DFT results

## Ba4Cu3O12Re (space group I4/mmm, no. 139)
r2SCAN+U results
density: 6.99 g/cm³
energy above competing phases: 116 meV/atom
states at Fermi level: 0.38 per eV per atom

## ordered Na0.5Li0.5CaLuSiO4F2 (space group I4_1/acd, no. 142)
DFT (r2SCAN) results
density: 4.83 g/cm³
cohesive energy: 6.02 eV/atom